Rb$_{2}$CoSe$_{2}$ (Ibam) by r2SCAN+rVV10 => average volume per atom 30.9 Å³/atom